W$_{5}$Ir$_{4}$Ni(101) surface (P4/mmm, #123), 10.8 Å slab / DFT-LDA (remark: doubtful: it includes the strain energy of another functional's geometry) / surface energy 3.7 J/m2
In$_{6}$P$_{2}$AsSb$_{3}$ (Pmm2, #25), neutral native In interstitial, 24-atom cell, chemical potentials of the pure elements / MS-B86bl (remark: doubtful: it includes the strain energy of another functional's geometry) / formation energy 1.7 eV
Ni$_{2}$CuAl(110) surface (Pmmm, #47), 4.1 Å slab / WC / density of states within about 0.2 eV of the Fermi level 0.631 states/eV per atom
TaNbC2 (R3m), (11-20) surface, 7.7 Å film / GGA-PBEsol / surface energy 3.7 J/m2
SnO2, Sb substituting for Sn in a sheet, 1 in 12 / r²SCAN (remark: doubtful) / net spin moment of the cell 0.500 μB / largest spin moment on one atom 0.093 μB
TaW$_{4}$Mo(010) surface (P2$_{1}$/m, #11), 8.9 Å slab / MACE-MPA-0 (machine-learned potential) / surface energy 3.1 J/m2
W$_{2}$Si (I4/mcm, #140), Sn dopant on a Si site, 1 of 8 replaced / HSE / substitution energy 4.3 eV
Zr$_{2}$AuAg (P4/mmm, #123) / GGA-PBEsol / volume 19 Å³/atom